tetragonal rutile SnO2, N–N complex (N_O–N_O), charge 0, spin 1, about C2h symmetry, nucleus: Sn with 5 O at 2.03 to 2.08 Å and 1 N at 2.10 Å, 2.1 Å from the atom with the most spin, mean of 2 alike by HSE06 (remark: the isotropic part lacks core polarization) → principal ¹¹⁹Sn hyperfine value (smallest in size) 149 MHz, principal ¹¹⁹Sn hyperfine value (middle in size) 152 MHz, principal ¹¹⁹Sn hyperfine value (largest in size) 164 MHz
Ge_2O≡Ge• dangling bond with added SH, near the Al2O3/Ge(001) interface, top interface Al2O3/Ge(001), no. 1, 0.8 Å on the Ge side by r²SCAN (remark: one site in one model; the site was built around H, so may be tight; a lower structure may be missing; not checked against measurements) → binding energy (positive if bound) relative to a free SH radical (charge 0 before and after) 2.56 eV, binding energy (positive if bound) relative to a free SH radical (Fermi level at the VBM of Ge) 2.47 eV, binding energy (positive if bound) relative to a free SH radical (Fermi level at mid-gap of Ge) 2.34 eV, binding energy (positive if bound) relative to a free SH radical (Fermi level at the CBM of Ge) 2.20 eV
gaseous SnCl3(NHtBu), name: (tert-butylamido)trichlorotin by G0W0@ωB97X-D3(BJ)//ωB97X-D3(BJ) (remark: not checked against measurements) → binding energy of occupied level 2 (counted from the highest, with levels of like energy grouped) 11.7 eV, binding energy of occupied level 3 (counted from the highest, with levels of like energy grouped) 11.9 eV, binding energy of occupied level 4 (counted from the highest, with levels of like energy grouped) 12.3 eV, binding energy of occupied level 5 (counted from the highest, with levels of like energy grouped) 12.6 eV, binding energy of occupied level 6 (counted from the highest, with levels of like energy grouped) 13.2 eV, binding energy of occupied level 7 (counted from the highest, with levels of like energy grouped) 13.7 eV
antiferrodistortive SrTiO3, Rh replacing Ti, charge 0, spin 1/2, about C1 symmetry, nucleus: O with 2 Ti at 1.93 to 1.98 Å and 2 Sr at 2.64 to 2.68 Å, 4.26 Å from the atom with the most spin by HSE06 (remark: some of the distortion may be the host's own) → principal ¹⁷O hyperfine value (smallest in size) 0.02 MHz, principal ¹⁷O hyperfine value (middle in size) -0.03 MHz, principal ¹⁷O hyperfine value (largest in size) -3.44 MHz, core-polarization part of the isotropic ¹⁷O hyperfine coupling 0.85 MHz
clean hexagonal La2O3(0001) slab, ordered monolayer of the alcohol C4H10O (R-OH → RO* + H*, R = butyl, H* on a surface anion) by optB88-vdW on rev-vdW-DF2 geometries (remark: this kind of calculation missed its lab check; at one density or more, includes a rearrangement of the surface) → packing density with the lowest energy per molecule (out of 2.99, 3.74 and 4.99) 3.74 molecules/nm²
C2H6 adsorbed on Sc/Si-terminated ScSi(010) (axes c < a < b) by detailed balance with unit sticking on rev-vdW-DF2 (remark: this method missed its lab check on binding energies) → log10 of the desorption rate constant in s⁻¹ (200 °C) 11.0, log10 of the desorption rate constant in s⁻¹ (300 °C) 11.6, log10 of the desorption rate constant in s⁻¹ (400 °C) 11.9
a-In–Ga–Zn–O with cation ratio In:Ga:Zn = 4:1:1, O atom (bonded to 3 In at 2.06 to 2.10 Å), quenched structure 6, no defects by HSE06 on r2SCAN geometries (remark: such values missed their lab check; a learned potential made the glass) → quadrupole coupling C_Q of ¹⁷O 5.24 MHz
monoclinic HfO2 [P21/c], S on O's site next to a vacancy of O, charge +1, spin 1/2, on the O site with 3 Hf at a mean 2.08 Å and the O site with 3 Hf at a mean 2.08 Å, about C1 symmetry, nucleus: Hf with 6 O at 2.03 to 2.24 Å and 1 S at 3.24 Å, 3.43 Å from the atom with the most spin by DD-PBE0 on HSE06 geometries (remark: hardly checked against measurements for such a metal; the orbital term is left out, and may be large; the isotropic part lacks core polarization) → isotropic ¹⁷⁷Hf hyperfine coupling a 126 MHz, axial ¹⁷⁷Hf hyperfine coupling b (A∥ = a + 2b) 9.59 MHz
the aqueous cleavage of the Al-O bond of Al(OH)2(H2O)-OAl(OH)2(H2O) (a cluster model of Al2O3) by H2PO4⁻, 3 further explicit waters, etchant at 1 mol/L, an alternative to the lowest path found, a path on which the metal first binds the new group by ωB97M-V/C-PCM//B3LYP-D4 (remark: this method missed its lab check; the metal has fewer neighbors than in many solids, so may react far more easily than its film; the metal may hold too few waters; ωB97M-V's barriers on metals are below measured ones; forms with a further bridge, which can be much lower, were left out) → Gibbs energy barrier at 25 °C (largest rise from the reactants or any minimum reached first) 35.6 kJ/mol
wurtzite AlN [P63mc], Cd on Al's site, charge 0, spin 1/2, about C3v symmetry, nucleus: N with 4 Al at 1.91 to 1.92 Å, 5.22 Å from the atom with the most spin by HSE06 → net p spin on the atom (in its PAW sphere) 0.009 electrons
aqueous oxidation of the Si-Si bond of SiF3-SiH2BH3⁻ (a cluster model of boron-doped silicon) by peracetic acid, multistep oxidation in 1 M etchant with 3 extra explicit solvent waters by ωB97M-V/SMD//B3LYP-D4 (remark: this method missed its lab check; in ωB97M-V/SMD it lies below a neighboring minimum, so is no barrier from that side) → Gibbs energy of the first transition state relative to the separated reactants (Si-O forms and H transfer, 25 °C) 49.7 kJ/mol
Ho-doped tetragonal (P42/nmc) ZrO2 with Ho on 6.25% of cation sites and compensating vacancies on 1.56% of O sites, zero stress, one Zr30Ho2O63 special quasirandom structure (SQS) by r²SCAN (remark: the same calculation in r2SCAN+rVV10 missed its lab check) → mean static permittivity (at fixed strain) 46.8, lowest principal static permittivity (at fixed strain) 20.6, middle principal static permittivity (at fixed strain) 58.2, highest principal static permittivity (at fixed strain) 61.6
HCOOH/Ru(10-15) precovered with dmbd at a density of 1.2 nm⁻², 1.69 nm² cell, dmbd: 2,3-dimethylbutadiene by rev-vdW-DF2 (remark: an adsorbed state may be short-lived) → net Bader charge on the adsorbate -0.50 e, work function change on adsorption -0.04 eV, highest harmonic wavenumber of the adsorbate 3537 cm-1
In-Zn-O in the amorphous phase (In:Zn at. ratio 1:3), O atom (bonded to 2 In and 2 Zn; 3.86 Å from the defect) at an O vacancy (charge +2; the missing O was bonded to 1 In and 3 Zn; nearest metals Zn at 2.1 Å, Zn at 2.1 Å, In at 2.5 Å, Zn at 2.8 Å and In at 3.3 Å) by LAK on r2SCAN geometries (remark: such values missed their lab check; a learned potential made the glass) → quadrupole coupling C_Q of ¹⁷O 0.88 MHz
clean GaAs(110), N atom (bonded to 2 C and Zr, and to Ga of the surface) of intact adsorbed ZrCp(NMe2)3, coverage = 0.74/nm2 by HSE06 ΔSCF on r2SCAN+rVV10 geometries (remark: its lab check passed, but had no case like this) → core-level N 1s binding energy (from the vacuum level of the adsorbate-free surface, calibrated to one measured line) 403.26 eV
cubic Y2O3 [Ia-3, No. 206], vacancy–H complex (v_O–H_i), charge +1, C1 symmetry, local vibrational mode: the 3rd highest of 3 by PBEsol at r2SCAN's lattice (remark: the H fills the vacancy) → harmonic wavenumber 827 cm-1